Simulation summary

formula	symmetry	case	method	result
SnSi₃	Fmm2, No. 42	+3.6% shear strain between [100] and [001]	DFT-PBEsol	mean nearest-neighbor separation 2.411 Å; minimum distance from Sn to its nearest neighbors 2.536 Å; distance from tin to the furthest atom in its first coordination sphere 2.620 Å
Sc₄InN₅	R-3m, No. 166	+2% biaxial strain in the (0001) plane, other dimensions held	DFT (LDA)	mean nearest-neighbor separation 2.256 Å; minimum distance from N to its nearest neighbors 2.234 Å; distance from nitrogen to the furthest atom in its first coordination sphere 2.312 Å
LiCo2O4	P2/m	+1.5% uniaxial strain along [010], other dimensions held	DFT-PBE	mean nearest-neighbor separation 1.931 Å; minimum distance from O to its nearest neighbors 1.892 Å; distance from oxygen to the furthest atom in its first coordination sphere 2.164 Å
RbI	-	sheet	DFT-PBEsol	mean nearest-neighbor separation 3.602 Å; thickness between the outermost atoms 3.722 Å; unit-cell parameter a 5.092 Å; average nearest-neighbor distance at the 5-coordinate Rb site 3.605 Å
CaNi2P2	I4/mmm	+3.6% uniaxial strain along [001], other dimensions held	DFT-PBEsol	mean nearest-neighbor separation 2.415 Å; minimum distance from Ca to its nearest neighbors 2.983 Å; distance from calcium to the furthest atom in its first coordination sphere 3.079 Å
tetragonal Ruddlesden–Popper La-4310	-	+1.5% uniaxial strain along [001], other dimensions held	DFT-PBEsol	mean nearest-neighbor separation 2.077 Å; minimum distance from O to its nearest neighbors 1.900 Å; distance from oxygen to the furthest atom in its first coordination sphere 2.122 Å
Ta₂NbWC₄	P-6m2, No. 187	-3% biaxial strain in the (0001) plane, other dimensions held	DFT-r2SCAN	mean nearest-neighbor separation 2.194 Å; minimum distance from C to its nearest neighbors 2.172 Å; distance from carbon to the furthest atom in its first coordination sphere 2.253 Å
SbB₇N₈	Cm, No. 8	+1.5% uniaxial strain along [010], other dimensions held	PBE+D3(BJ)	mean nearest-neighbor separation 1.488 Å; minimum distance from B to its nearest neighbors 1.430 Å; distance from boron to the furthest atom in its first coordination sphere 1.488 Å
Cr₂FeCoO₆	R3, No. 146	+1% biaxial strain in the (11-20) plane, other dimensions held	DFT-PBEsol	mean nearest-neighbor separation 1.925 Å; minimum distance from Co to its nearest neighbors 1.960 Å; distance from cobalt to the furthest atom in its first coordination sphere 2.020 Å
Rb₂ZrWCl₆	P-3m1, No. 164	on the lattice of Cs2ZrWCl6	DFT-PBE	mean nearest-neighbor separation 2.764 Å; average nearest-neighbor distance at the 12-coordinate Rb site 3.772 Å
GaAl₂As₃	P3m1, No. 156	+1.6% uniaxial strain along [1-100], other dimensions held	DFT-PBEsol	mean nearest-neighbor separation 2.465 Å; minimum distance from As to its nearest neighbors 2.462 Å; distance from arsenic to the furthest atom in its first coordination sphere 2.482 Å
Au₂ZnGeS₄	I-42m, No. 121	on the lattice of Au2ZnSnS4	DFT-r2SCAN	mean nearest-neighbor separation 2.375 Å; average nearest-neighbor distance at the 4-coordinate Ge site 2.295 Å
indium monoiodide (InI)	-	nanosheet, +1% uniaxial strain in its plane, at right angles to a shortest lattice vector	DFT-PBE	mean nearest-neighbor separation 3.237 Å; thickness between the outermost atoms 3.435 Å; minimum distance from In to its nearest neighbors 3.237 Å; distance from indium to the furthest atom in its first coordination sphere 3.505 Å; in-plane lateral strain -0.666 %
Cs2TeI6	Fm-3m	+2% uniaxial strain along [111], other dimensions held	DFT-PBEsol	mean nearest-neighbor separation 3.196 Å; minimum distance from Te to its nearest neighbors 2.937 Å; distance from tellurium to the furthest atom in its first coordination sphere 2.937 Å
RbMnSb	P4/nmm, No. 129	+3% biaxial strain in the (001) plane, other dimensions held	DFT-PBEsol	mean nearest-neighbor separation 3.047 Å; minimum distance from Sb to its nearest neighbors 2.754 Å; distance from antimony to the furthest atom in its first coordination sphere 2.754 Å
LuSi₂TaO₈	I-4, No. 82	+2.4% biaxial strain in the (001) plane, other dimensions held	DFT-PBE	mean nearest-neighbor separation 1.770 Å; minimum distance from O to its nearest neighbors 1.684 Å; distance from oxygen to the furthest atom in its first coordination sphere 1.693 Å
SbGaSe₂Te	-	nanosheet, +0.5% biaxial strain in its plane	DFT-PBEsol	mean nearest-neighbor separation 2.752 Å; thickness between the outermost atoms 6.532 Å; minimum distance from Sb to its nearest neighbors 2.914 Å; distance from antimony to the furthest atom in its first coordination sphere 2.926 Å
VTe2	-	sheet	DFT-PBEsol	mean nearest-neighbor separation 2.680 Å; thickness between the outermost atoms 3.498 Å; unit-cell parameter a 3.516 Å; average nearest-neighbor distance at the 6-coordinate V site 2.680 Å
Sr₂MgIrO₆	Fm-3m, No. 225	+2% biaxial strain in the (111) plane, other dimensions held	DFT-PBE	mean nearest-neighbor separation 2.141 Å; minimum distance from Sr to its nearest neighbors 2.815 Å; distance from strontium to the furthest atom in its first coordination sphere 2.870 Å
Pt₂MnGa	Fm-3m, No. 225	on the lattice of Co2MnGa	DFT-PBEsol	mean nearest-neighbor separation 2.449 Å; average nearest-neighbor distance at the 8-coordinate Pt site 2.449 Å
Ti3SiGe4	P3m1	on the lattice of Sn3SiGe4	DFT-PBE	mean nearest-neighbor separation 2.569 Å; average nearest-neighbor distance at the 4-coordinate Ti site 2.744 Å
MgCdSSe	P3m1, No. 156	-2.4% biaxial strain in the (10-10) plane, other dimensions held	DFT-PBE	mean nearest-neighbor separation 2.510 Å; minimum distance from Cd to its nearest neighbors 2.527 Å; distance from cadmium to the furthest atom in its first coordination sphere 2.603 Å
TiSiC₂	P6₃mc, No. 186	on the lattice of HfSiC2	DFT-PBEsol	mean nearest-neighbor separation 2.003 Å; average nearest-neighbor distance at the 4-coordinate Ti site 2.083 Å
Sr3Al3Si2TaO14	P321	on the lattice of Sr3Ga3Si2TaO14	DFT-PBEsol	mean nearest-neighbor separation 1.823 Å; average nearest-neighbor distance at the 4-coordinate Al site 1.786 Å
Ag₃AuIn₄N₄I₄	C2, No. 5	+2.4% uniaxial strain along [010], other dimensions held	DFT-PBE	mean nearest-neighbor separation 2.345 Å; minimum distance from Au to its nearest neighbors 2.101 Å; distance from gold to the furthest atom in its first coordination sphere 2.101 Å
SrNb₂C₂	P2/m, No. 10	+2% biaxial strain in the (010) plane, other dimensions held	DFT-r2SCAN	mean nearest-neighbor separation 2.248 Å; minimum distance from C to its nearest neighbors 2.030 Å; distance from carbon to the furthest atom in its first coordination sphere 2.188 Å
Pb2HfZrS6	Pmm2	on the lattice of Pb2HfTiS6	DFT-PBE	mean nearest-neighbor separation 2.505 Å; average nearest-neighbor distance at the 5-coordinate Zr site 2.483 Å
GaSbSe₃	-	nanosheet, +3% biaxial strain in its plane	DFT-PBE	mean nearest-neighbor separation 2.727 Å; thickness between the outermost atoms 8.087 Å; minimum distance from Se to its nearest neighbors 2.655 Å; distance from selenium to the furthest atom in its first coordination sphere 2.959 Å
cadmium dichloride (CdCl₂)	R-3m, No. 166	+2% uniaxial strain along [11-20], other dimensions held	PBE+D3(BJ)	mean nearest-neighbor separation 2.649 Å; minimum distance from Cl to its nearest neighbors 2.649 Å; distance from chlorine to the furthest atom in its first coordination sphere 2.672 Å
BaCuNiSb₂	I-4m2, No. 119	on the lattice of BaCuNiAs2	DFT-PBE	mean nearest-neighbor separation 2.679 Å; average nearest-neighbor distance at the 4-coordinate Sb site 2.506 Å
BaCaHfZrO₆	Pmmm, No. 47	on the lattice of BaPbHfZrO6	DFT-PBEsol	mean nearest-neighbor separation 2.245 Å; average nearest-neighbor distance at the 12-coordinate Ca site 2.920 Å
hafnium germanate (HfGeO₄)	P-4m2, No. 115	on the lattice of HfSnO4	DFT-PBEsol	mean nearest-neighbor separation 1.987 Å; average nearest-neighbor distance at the 4-coordinate Ge site 1.972 Å